First-principles data

short-circuited CoSi2(111)/wz-Al0.67Sc0.33N(0001)/CoSi2(111) heterostructure with each electrode terminated by its Si plane, 8 cation planes thick, ordered alloy with zigzag chains of the rarer cation, fluorite-type CoSi2 strained to fit the film, abrupt single-domain model | PBEsol with a finer k-mesh on r2SCAN+rVV10 geometries (remark: the same calculation in r2SCAN+rVV10 missed its lab check; an electrode reconstructed; includes any change in the interface's bonding) | change in electron barrier height on polarisation reversal (pointing away from the electrode minus towards it) -0.16 eV
α-quartz O2Si, C dopant on an O site next to a Ge dopant on a Si site (C_O–Ge_Si), charge 0, spin 1, about C1 symmetry, nucleus: Ge with 3 O at 1.73 to 1.74 Å and 1 C at 1.85 Å, part of the defect, 1.85 Å from the atom with the most spin | r2SCAN on HSE06 geometries | ⁷³Ge quadrupolar coupling constant 38.9 MHz | N↑ − N↓ in the atom's Voronoi cell 0.028 electrons
rutile O2Sn, N dopant on an O site next to an O vacancy defect (N_O–v_O), in the lowest-energy configuration along its migration path | HSE06 (remark: a rival form or path lies close; not checked against measurements) | lowest eigenvalue of the elastic dipole tensor in charge state +1, with the Fermi level at the VBM (positive for lattice expansion) -2.2 eV | intermediate principal component of the defect elastic dipole in charge state +1, Fermi energy at the valence-band maximum, positive for a defect that expands the host 6.8 eV | largest principal value of the elastic dipole tensor in charge state +1 with the Fermi level at the VBM (positive for lattice expansion) 9.2 eV
gaseous CrOBr2, name: dibromooxochromium | ωB97M-V//ωB97X-D3(BJ) | Cr 3d component of the MO hosting the attached electron after geometry relaxation of the anion 48 % | O 2p component of the MO hosting the attached electron after geometry relaxation of the anion 41 % | Br 4p component of the MO hosting the attached electron after geometry relaxation of the anion 5 % | portion of the geometry-optimised anion's extra-electron orbital falling outside the shells occupied in the free atoms 6 % | root-mean-square orbital radius r_rms of the excess electron (relaxed anion) 1.4 Å
gaseous WH5, name: tungsten pentahydride | binary-encounter-Bethe (BEB) theory on Hartree-Fock orbitals with an ωB97M-V threshold (remark: not checked against measurements; Hartree-Fock's electronic state may differ from DFT's) | electron-impact total ionization cross section (TICS) at 10 eV 0.0949 Å² | electron-impact total ionization cross section (TICS) at 12 eV 0.271 Å² | electron-impact total ionization cross section (TICS) at 15 eV 1.35 Å² | electron-impact total ionization cross section (TICS) at 20 eV 3.45 Å² | electron-impact total ionization cross section (TICS) at 30 eV 5.93 Å² | electron-impact total ionization cross section (TICS) at 50 eV 7.44 Å²
low-density non-crystalline InGaZnO4 (mass density 5.53 g/cm³), O atom (bonded to 2 Ga and 1 Zn; to 1 Ga and 3 Zn without the defect; 2.73 Å from the defect) at interstitial H (charge -1; as H on metal; nearest metals Ga at 1.5 Å, Ga at 2.5 Å, Ga at 2.6 Å, Zn at 3.2 Å and Ga at 3.4 Å) | r2SCAN (remark: not checked against measurements; a learned potential made the glass; usually not the lowest form at this charge; includes a lasting rearrangement of the glass; without the cell's charged background, about 0.2 eV higher per unit of positive charge; with the core hole its sign may differ) | initial-state contribution to the O 1s binding energy shift from the average over O atoms in the defect-free film 0.11 eV | O 1s BE shift (initial state only, same atom, defective minus pristine) 0.06 eV
SiIN(C(CH3)(NCH3))(CH3) adsorbed on Si-terminated MnP-type RhSi(011) (axes b < a < c) | r2SCAN+rVV10//rev-vdW-DF2 (remark: the same calculation in rev-vdW-DF2 missed its lab check) | formation energy against CH4(g), NH3(g), SiH4(g), HI(g) and H2(g) 0.88 eV
baddeleyite-type HfO2, Ag in an interstitial position (Ag_i), N↑ − N↓ equivalent to 1 μB at q = +2 and 0 μB at q = +1 | HSE06 + one-dimensional multiphonon theory (remark: one vibration describes it poorly; the host also self-traps holes; such values missed their lab check badly, and real capture can be far faster) | hole capture cross section by direct multiphonon emission at 300 K for the defect in charge state +1 2.1e-17 cm² | hole capture cross section by direct multiphonon emission at 150 K for the defect in charge state +1 3e-18 cm² | hole capture cross section by direct multiphonon emission at 450 K for the defect in charge state +1 4.7e-17 cm² | hole capture coefficient Cp at 300 K by direct multiphonon capture, initial charge state +1 1.4e-10 cm³/s | apparent activation energy Eσ for hole capture at charge +1, from the cross-section near 300 K 0.06 eV
4H-CSi (P6_3mc), Ta in an interstitial position (Ta_i), N↑ − N↓ equivalent to 1 μB at q = 0 and 0 μB at q = -1 | HISS | configuration-coordinate difference ΔQ between the q = 0 and q = -1 equilibrium geometries 1.15 amu^½ Å | max. atomic displacement, 0/-1 0.10 Å
gaseous MoH6, name: molybdenum hexahydride | binary-encounter-Bethe (BEB) theory on Hartree-Fock orbitals with an ωB97M-V threshold (remark: not checked against measurements; Hartree-Fock's electronic state may differ from DFT's) | electron-impact total ionization cross section (TICS) at 100 eV 7.89 Å² | electron-impact total ionization cross section (TICS) at 200 eV 6.09 Å² | electron-impact total ionization cross section (TICS) at 500 eV 3.51 Å² | electron-impact total ionization cross section (TICS) at 1000 eV 2.11 Å²
cubic Ag (Fm-3m), isolated [110] nanowire with a diameter of 1.51 nm, made, resolved by projection on spheres around the atoms, axial current, 300 K, 30 atoms in the 1D unit cell | r2SCAN | proportion of the total ballistic conductance G_bal on atoms with reduced coordination 53.0 %
β-Ga2O3, O vacancy defect next to H in an interstitial position (v_O–H_i), on O bonded to 3 Ga at 1.91 Å on average, magnetization 0 μB per cell at charge +3 and 1 μB per cell at charge +2, not the lowest-energy form at charge +3 | DD-r2SCAN (remark: it has rearranged away from the named sites; one charge is never the lowest (negative U); the pair isn't bound at some charges; such values missed their lab check) | vertical excitation energy from the defect level to the CBM, initial charge state +2 4.53 eV
the gas-phase protolysis Ru(C2H5)Cp(CO)2 + HCl → RuCpCl(CO)2 + C2H6 | ωB97X-D3(BJ) | d(Ru-C) for the reacting bond of reactant 1 2.13 Å | Ru-C Mayer BO (reacting bond, reactant 1) 0.91 | first reactant's Hirshfeld charge on ruthenium 0.33 e | internuclear distance of the reacting H–Cl bond in the second reactant 1.28 Å | BO_Mayer(H–Cl) of the reacting bond in reactant 2 0.99
SiO on Si-terminated tetragonal WSi2(112) | r2SCAN+rVV10//rev-vdW-DF2 (remark: the same calculation in rev-vdW-DF2 missed its lab check on binding energies) | adsorption Gibbs free energy ΔG_ads(T, p) at T = 200 °C and p = 10 Pa, harmonic approximation -1.59 eV | adsorption Gibbs free energy ΔG_ads(T, p) at T = 300 °C and p = 10 Pa, harmonic approximation -1.35 eV | adsorption Gibbs free energy ΔG_ads(T, p) at T = 400 °C and p = 10 Pa, harmonic approximation -1.10 eV
Al-substituted polar orthorhombic HfO2 with Al on 6.25% of cation sites and 1.56% of the O sites vacant to compensate it, film constrained in plane to the (001) net of the polar phase, biaxially strained by +2%, own lowest-energy orientation, alloy modeled by one Hf30Al2O63 SQS | r2SCAN+rVV10 (remark: not checked against measurements) | energy above the polar Pca2_1 film -13.6 meV per formula unit
Mo(PhMe)2 adsorbed on Mo(110) | detailed balance with unit sticking on rev-vdW-DF2 (remark: this method missed its lab check on binding energies) | desorption rate constant at 200 °C, log10(k/s⁻¹) -5.0 | desorption rate constant at 300 °C, log10(k/s⁻¹) -1.2 | desorption rate constant at 400 °C, log10(k/s⁻¹) 1.5